Calculated properties

According to DFT (r2SCAN), Li2AgPaSe4 (space group P2/m) has a distance to the next valence band of 0.42 eV.
According to r²SCAN+rVV10, C13H14ClN5 (space group P-1) has a distance to the next valence band of 0.20 eV.
At the r²SCAN+rVV10 level, SrCuInSe3 (space group P21/m) shows a distance to the next valence band of 0.39 eV.
According to DFT (r2SCAN), PbAuAsO4 (space group P2/c) has a distance to the next valence band of 1.59 eV.